* α-barium pentafluoroaluminate: r²SCAN frequency ω of the strongest infrared-active mode 547 cm^-1, intensity of the strongest IR band 300 km/mol, total integrated IR intensity 2035 km/mol, highest infrared-active longitudinal optical mode frequency 734 cm^-1
* Eu2(C2O4)(HPO3)2·4H2O (P-1): r2SCAN and HSE06 frequency ω of the strongest infrared-active mode 3347 cm^-1, intensity of the strongest IR band 3680 km/mol, total integrated IR intensity 24744 km/mol, highest infrared-active longitudinal optical mode frequency 3679 cm^-1
* BaCaCuO3 (C2/m): r2SCAN and HSE06 frequency ω of the strongest infrared-active mode 318 cm^-1, intensity of the strongest IR band 565 km/mol, total integrated IR intensity 3683 km/mol, highest infrared-active longitudinal optical mode frequency 610 cm^-1
* Pd$_2$SrS$_4$ (#11): r²SCAN frequency ω of the strongest infrared-active mode 467 cm^-1, intensity of the strongest IR band 166 km/mol, total integrated IR intensity 960 km/mol, highest infrared-active longitudinal optical mode frequency 474 cm^-1
* AlAsS4 (I222): r2SCAN+rVV10 and r2SCAN frequency ω of the strongest infrared-active mode 382 cm^-1, intensity of the strongest IR band 1045 km/mol, total integrated IR intensity 1713 km/mol, highest infrared-active longitudinal optical mode frequency 528 cm^-1
* strontium germanate (#19): r²SCAN frequency ω of the strongest infrared-active mode 284 cm^-1, intensity of the strongest IR band 304 km/mol, total integrated IR intensity 2587 km/mol, highest infrared-active longitudinal optical mode frequency 854 cm^-1
* Mg$_5$TeSe$_4$ (#119): r2SCAN+rVV10 and r2SCAN frequency ω of the strongest infrared-active mode 273 cm^-1, intensity of the strongest IR band 1308 km/mol, total integrated IR intensity 2792 km/mol, highest infrared-active longitudinal optical mode frequency 334 cm^-1
* triniobium octabromide (#164): r2SCAN+rVV10 and PBEsol+U frequency ω of the strongest infrared-active mode 200 cm^-1, intensity of the strongest IR band 594 km/mol, total integrated IR intensity 1102 km/mol
* CaZnSi2N4 (I-4): r²SCAN frequency ω of the strongest infrared-active mode 704 cm^-1, intensity of the strongest IR band 2950 km/mol, total integrated IR intensity 9131 km/mol, highest infrared-active longitudinal optical mode frequency 999 cm^-1
* GaInZnTeS$_3$ (#1): r2SCAN+rVV10 and r2SCAN frequency ω of the strongest infrared-active mode 294 cm^-1, intensity of the strongest IR band 573 km/mol, total integrated IR intensity 2078 km/mol, highest infrared-active longitudinal optical mode frequency 365 cm^-1
* Sn$_5$O$_6$ (#14): r2SCAN+rVV10 and r2SCAN frequency ω of the strongest infrared-active mode 445 cm^-1, intensity of the strongest IR band 3373 km/mol, total integrated IR intensity 9977 km/mol, highest infrared-active longitudinal optical mode frequency 678 cm^-1
* lanthanum metaborate (#14): r²SCAN frequency ω of the strongest infrared-active mode 973 cm^-1, intensity of the strongest IR band 1264 km/mol, total integrated IR intensity 10232 km/mol, highest infrared-active longitudinal optical mode frequency 1275 cm^-1
* fluorite calcium fluoride: r²SCAN frequency ω of the strongest infrared-active mode 262 cm^-1, intensity of the strongest IR band 824 km/mol, total integrated IR intensity 824 km/mol, highest infrared-active longitudinal optical mode frequency 475 cm^-1 [measured: zone-centre LO phonon = 482 cm⁻¹ (cubic, 298 K)]
* Au$_2$GeS$_3$ (#36): r2SCAN+rVV10 and r2SCAN frequency ω of the strongest infrared-active mode 389 cm^-1, intensity of the strongest IR band 336 km/mol, total integrated IR intensity 950 km/mol, highest infrared-active longitudinal optical mode frequency 423 cm^-1
* NaOsO3 (Pnma): r2SCAN and HSE06 frequency ω of the strongest infrared-active mode 600 cm^-1, intensity of the strongest IR band 2407 km/mol, total integrated IR intensity 11277 km/mol, highest infrared-active longitudinal optical mode frequency 829 cm^-1
* BiK$_3$As$_6$Se$_{12}$ (#147): r2SCAN+rVV10 and r2SCAN frequency ω of the strongest infrared-active mode 200 cm^-1, intensity of the strongest IR band 1091 km/mol, total integrated IR intensity 3894 km/mol, highest infrared-active longitudinal optical mode frequency 286 cm^-1
* LaRbSe$_2$ (#166): r2SCAN+rVV10 and r2SCAN frequency ω of the strongest infrared-active mode 123 cm^-1, intensity of the strongest IR band 661 km/mol, total integrated IR intensity 805 km/mol, highest infrared-active longitudinal optical mode frequency 198 cm^-1
* GaInCu$_2$Te$_2$Se$_2$ (#5): r2SCAN+rVV10 and r2SCAN frequency ω of the strongest infrared-active mode 214 cm^-1, intensity of the strongest IR band 160 km/mol, total integrated IR intensity 1049 km/mol, highest infrared-active longitudinal optical mode frequency 227 cm^-1
* Ge$_4$SiS$_6$ (#9): r2SCAN+rVV10 and r2SCAN frequency ω of the strongest infrared-active mode 482 cm^-1, intensity of the strongest IR band 517 km/mol, total integrated IR intensity 4736 km/mol, highest infrared-active longitudinal optical mode frequency 557 cm^-1
* YMg2Cr3S8 (R-3m): r2SCAN and HSE06 frequency ω of the strongest infrared-active mode 366 cm^-1, intensity of the strongest IR band 1308 km/mol, total integrated IR intensity 5540 km/mol, highest infrared-active longitudinal optical mode frequency 405 cm^-1
* Cu$_5$AgF$_{12}$ (#2): r2SCAN and HSE06 frequency ω of the strongest infrared-active mode 488 cm^-1, intensity of the strongest IR band 1323 km/mol, total integrated IR intensity 3948 km/mol, highest infrared-active longitudinal optical mode frequency 613 cm^-1
* NbSr$_3$NaO$_6$ (#167): r²SCAN frequency ω of the strongest infrared-active mode 328 cm^-1, intensity of the strongest IR band 2181 km/mol, total integrated IR intensity 9685 km/mol, highest infrared-active longitudinal optical mode frequency 653 cm^-1
* NbSrSbO$_6$ (#163): r²SCAN frequency ω of the strongest infrared-active mode 444 cm^-1, intensity of the strongest IR band 3014 km/mol, total integrated IR intensity 8222 km/mol, highest infrared-active longitudinal optical mode frequency 713 cm^-1
* Ge2ON2 (Cmc21): r²SCAN frequency ω of the strongest infrared-active mode 761 cm^-1, intensity of the strongest IR band 1237 km/mol, total integrated IR intensity 4421 km/mol, highest infrared-active longitudinal optical mode frequency 961 cm^-1